First-principles data

Calculations on a (10-4) slab of Ca3Al2TiSi3O13F2 [No. 2] with r²SCAN yield a surface energy of 0.90 J/m2.

With RPBE, we obtain for a (111) slab of Hf2Mn [No. 227] (slab: large) an adsorption energy of N by RPBE of -3.30 eV.

Calculations on Zr2C [No. 166] with r²SCAN yield a bulk modulus of 122 GPa.

Calculations on a (100) slab of Ti7MoN8 [No. 225] with r²SCAN yield an adsorption energy of H by r2SCAN of -0.51 eV, an adsorption energy of OH by r2SCAN of -0.999 eV and an adsorption energy of H less that of OH by r2SCAN of 0.48 eV.